Calculated properties

We ran rev-vdW-DF2 on r²SCAN+rVV10 geometries on single Ta atom on Se-deficient freestanding monolayer InSe, one Se atom removed from the top surface (remark: not checked against measurements; may not be converged; a trap on the path costs more to leave; from below, a trap on the path costs more to leave) and found that its penetration barrier from above, relative to the landing site is 0.36 eV and its through-sheet diffusion barrier from below, starting at the landing site is 0.79 eV.

We ran RPBE on r²SCAN+rVV10 geometries on one Al atom on free-standing pristine graphene, at 6% biaxial tension (remark: not checked against measurements) and found that its penetration barrier through the sheet from the landing site is 6.39 eV.

When one iron adatom on free-standing graphene bearing a Stone-Wales defect is calculated with r²SCAN+rVV10 (remark: not checked against measurements; assumes that the spin changes freely), the penetration barrier through the sheet from the landing site is 3.02 eV.

When single Mo atom on Se-deficient freestanding monolayer GaSe, one Se atom removed from the top surface is calculated with rev-vdW-DF2 on r²SCAN+rVV10 geometries (remark: not checked against measurements; the top is a crossing of two electronic states; a trap on the path costs more to leave; from below, a trap on the path costs more to leave; leaving the opening costs more; this method shows no barrier at that structure), the through-sheet diffusion barrier from below, starting at the landing site is -0.11 eV.

When one Ca atom on free-standing nanoporous graphene with a H-terminated one-ring pore (6 C atoms removed, 6 rim atoms each bonded to one H) is calculated with RPBE on r²SCAN+rVV10 geometries (remark: not checked against measurements), the penetration barrier through the sheet from the landing site is 1.43 eV.

We ran rev-vdW-DF2 on r²SCAN+rVV10 geometries on one Re atom on free-standing monolayer 1H-MoS2 with a vacancy of one Mo and all its six S neighbours (remark: not checked against measurements; the empty opening is metastable; a trap on the path costs more to leave; leaving the opening costs more) and found that its penetration barrier through the sheet from the landing site is 0.38 eV.

We ran RPBE on r²SCAN+rVV10 geometries on one Ta atom on free-standing monolayer h-BN with a six-atom hole (one ring) whose 6 rim atoms each carry one H (remark: not checked against measurements; a trap on the path costs more to leave; leaving the opening costs more) and found that its penetration barrier through the sheet from the landing site is 0.12 eV.

When single Na atom on S-deficient freestanding monolayer 1T-HfS₂, with a closest pair of S atoms removed from the top and bottom surfaces is calculated with RPBE on r²SCAN+rVV10 geometries (remark: not checked against measurements), the penetration barrier through the sheet from the landing site is 2.31 eV and the activation energy for penetration of the sheet from its lowest-energy site is 2.35 eV.

When Ru adatom on free-standing graphene with a 21.8° tilt grain boundary of pentagon-heptagon pairs is calculated with rev-vdW-DF2 on r²SCAN+rVV10 geometries (remark: not checked against measurements), the penetration barrier through the sheet from the landing site is 4.12 eV.

We ran rev-vdW-DF2 on r²SCAN+rVV10 geometries on one Pt atom on free-standing monolayer 1T-ZrS2 with one S vacancy in the upper face (remark: not checked against measurements) and found that its penetration barrier from above, relative to the landing site is 2.43 eV and its through-sheet diffusion barrier from below, starting at the landing site is 1.11 eV.

When single V atom on Se-deficient freestanding monolayer 1H-WSe₂, one Se atom removed from the top surface is calculated with RPBE on r²SCAN+rVV10 geometries (remark: not checked against measurements; from below, a trap on the path costs more to leave), the penetration barrier from above, relative to the landing site is 2.89 eV and the through-sheet diffusion barrier from below, starting at the landing site is 0.67 eV.

We ran HSE06+rVV10 on r²SCAN+rVV10 geometries on Ca adatom on a free-standing 1H-MoS₂ monolayer with a V_S2 column vacancy (top and bottom S of the same column missing) (remark: not checked against measurements) and found that its penetration barrier through the sheet from the landing site is 5.58 eV.